Simulation summary

- CaCoSi in P4/nmm, no spin: r²SCAN heat of formation -0.5 eV per atom
- tetragonal CoFeMnSi in P4_2/mmc, #131: r²SCAN heat of formation -0.3 eV per atom
- monoclinic Ag2LiKS2 in P2_1/m, #11: r2SCAN+rVV10 heat of formation -0.7 eV per atom
- cubic LiNa2As in F-43m, #216: r2SCAN+rVV10 heat of formation -0.6 eV per atom
- tetragonal ReVBr6 in P4_2/m, #84: r2SCAN+U+rVV10 heat of formation -0.7 eV per atom
- delafossite AlAuO2 in R-3m, #166: r2SCANh heat of formation -2.1 eV per atom
- trigonal PtOsNp in P3m1, #156: PBE heat of formation -0.3 eV per atom
- BaBiF6 in C2: r²SCAN heat of formation -3.0 eV per atom
- monoclinic ZnSeO3·H2O in Cc, #9: r2SCAN+rVV10 heat of formation -1.2 eV per atom [measured: ZnSeO3(H2O) (P21/c): formation enthalpy = -931.01 kJ/mol (single crystal, 298 K, solution calorimetry)]
- hexagonal InNiCl3 in P6_3/mmc, #194: r2SCAN+U+rVV10 heat of formation -1.0 eV per atom
- Pb6C24ClF11 in P1: r2SCAN+rVV10 heat of formation -1.0 eV per atom
- hexagonal lithium molybdenum selenide in P6_3/m, #176: r²SCAN heat of formation -0.7 eV per atom
- monoclinic CoLaBaO4 in P2_1, #4: r2SCAN+U heat of formation -2.7 eV per atom
- orthorhombic BeCoLuSi in Cmc2_1, #36: r²SCAN heat of formation -0.5 eV per atom
- orthorhombic SrCaS2O8 in Amm2, #38: r2SCAN+rVV10 heat of formation -2.4 eV per atom
- tetragonal Ga2Pt5 in P4/mmm, #123: PBE heat of formation -0.4 eV per atom